Compound, Symmetry, Theory, B0 [GPa]
hafnium nickel carbide (Hf3NiC), Cmcm, r2SCAN meta-GGA, 167
Ca2 Se4 Si1, Cmmm, SevenNet-l3i5 (machine-learned potential), 42